Simulation summary

Within r2SCAN, a complex of carbon on the oxygen site and silicon on the hafnium site in monoclinic hafnium oxide (charge +2, at a 3-fold site of O, C1 symmetry, local vibrational mode: the highest of 2) (remark: its lab check passed, but had no case like this) is found to have a ¹²C→¹³C isotope shift of the harmonic frequency for the defect's C atom of -26.5 cm⁻¹, a change in harmonic wavenumber when the defect's silicon-28 atom is replaced by silicon-30 of -2.7 cm⁻¹ and a change in harmonic vibrational frequency on ¹⁸O labelling of one ¹⁶O lying 1.43 Å from the C of the defect of -9.4 cm⁻¹. A complex of nitrogen on the oxygen site and an aluminum vacancy in α-alumina (R$\bar{3}$c, rhombohedral) (charge +4, C1 symmetry, local vibrational mode: the highest of 3, mainly a stretch of O-N) was studied in r2SCAN (remark: its lab check passed, but had no case like this), where its change in harmonic vibrational frequency on ¹⁵N labelling of the ¹⁴N atom of the defect equals -33.7 cm⁻¹ and its change in harmonic vibrational frequency on ¹⁸O labelling of one ¹⁶O lying 1.20 Å from the N of the defect equals -30.5 cm⁻¹.